Crystal  Symmetry  System  Theory  Remark  Result
ScAl16N17  Cmc21  -  r2SCAN meta-GGA  -  incompressibility 206 GPa
MgSn6Ge7Te14  R3, rhombohedral  -  r²SCAN+rVV10  -  crystal density 6.21 g/cm^3; energy relative to the most stable decomposition products 37 meV atom⁻¹; cohesive energy per atom 3.27 eV/atom
In2AlN3  Cmc21  -  r2SCAN meta-GGA  -  incompressibility 162 GPa
LiPtCu6  Fm-3m, cubic  -  r2SCAN meta-GGA  -  incompressibility 152 GPa
AcTa2O6  P4/mmm, tetragonal  (110) slab  r²SCAN+rVV10  -  γ_surf 1.28 J m-2
NaMg5CdInO8  Immm  -  r2SCAN meta-GGA  -  heat of formation -2.41 eV/atom
ZB GaAs  -  -  AMSET without the carriers' screening of phonons (r²SCAN's bands fitted to HSE06's, with spin-orbit coupling)  -  S (AMSET, n_e = 10¹⁹ cm⁻³, T = 600 K) -109 μV/K; polar optical phonon scattering rate of electrons in the pure crystal at 600 K 10.8 per ps; Fröhlich scattering fraction for electrons in the impurity-free crystal at 600 K 88 %
PdSnSe4  P2/c  -  HSE06+D3  -  average volume per atom 22.1 Å3/atom
ZnBiSb  P4_12_12, tetragonal  -  r2SCAN meta-GGA  -  shear modulus 19 GPa; Young's modulus of elasticity 50 GPa
HfTa2Nb5  P4/mmm, tetragonal  -  r2SCAN meta-GGA  -  electrical resistivity at 300 K 44.3 micro-ohm cm
NaScS2  R-3m, rhombohedral  -  r2SCAN meta-GGA  -  average volume per atom 20.1 Å3/atom
Ba2Mg2TiP4  P4_2/mcm, tetragonal  -  r²SCAN+rVV10  -  heat of formation -1.12 eV/atom
Nd(OH)2F  P21/m  -  HSE06 hybrid DFT  4f levels left out  calculated bandgap energy 6.39 eV
HfTi2Nb4Mo  R-3m, rhombohedral  (10-17) slab  r2SCAN meta-GGA  -  work function φ 3.63 eV
VBO4  I-4, tetragonal  -  a fit to the RPA's screening (on r²SCAN's bands)  -  inverse screening length 1.25 Å⁻¹
OsIr7Al8  Pm-3m, cubic  spin-orbit: if heavy  derived from the Boltzmann equation for a metal (on r²SCAN's electron-phonon coupling, with PBEsol's spin-orbit correction)  -  electronic contribution to the thermal conductivity at room temperature 318 W/(m K)